Calculated properties

Task: estimate the r²SCAN+rVV10 result for trigonal ordered TiTe1.5Se0.5 [P-3m1].
Answer: DOS at EF with SOC 0.39 per eV per atom